Calculated properties

Compound & Symmetry & Method & Result \\
\hline
ScZr3Ru4 & R-3m & r²SCAN & minimum Zr–Ru interatomic distance 2.79 angstrom; minimum Sc–Ru interatomic distance 2.82 angstrom \\
C$_{10}$H$_{4}$F$_{2}$ & P2$_{1}$/c & r2SCAN+rVV10 & minimum C–H interatomic distance 1.07 angstrom; NN C–C separation 1.21 angstrom; minimum C–F interatomic distance 1.34 angstrom \\
TlBaSrYCu$_{2}$O$_{7}$ & Pm & r²SCAN & minimum Cu–O interatomic distance 1.92 angstrom; minimum Tl–O interatomic distance 2.10 angstrom; minimum Y–O interatomic distance 2.39 angstrom; minimum Sr–O interatomic distance 2.47 angstrom; minimum Ba–O interatomic distance 2.69 angstrom \\
MgGeIrO6 & P-31c & r²SCAN & minimum Ge–O interatomic distance 1.89 angstrom; minimum Ir–O interatomic distance 1.93 angstrom; minimum Mg–O interatomic distance 2.13 angstrom \\
Y3Co3Si7 & Amm2 & r²SCAN & minimum Co–Si interatomic distance 2.14 angstrom; minimum Y–Si interatomic distance 2.95 angstrom \\
Ga-Sn compound Ga$_{7}$Sn & I4/mmm & r²SCAN & NN Ga–Ga separation 2.89 angstrom; minimum Ga–Sn interatomic distance 2.89 angstrom \\
cesium sodium iridium chloride (CsNaIrCl$_{6}$) & P312 & r2SCAN+rVV10 & minimum Ir–Cl interatomic distance 2.33 angstrom; minimum Na–Cl interatomic distance 2.74 angstrom; minimum Cs–Cl interatomic distance 3.41 angstrom \\
francium molybdenum fluoride (Fr$_{3}$MoF$_{7}$) & P4/mbm & r2SCAN+U & minimum Mo–F interatomic distance 1.94 angstrom; minimum Fr–F interatomic distance 3.04 angstrom \\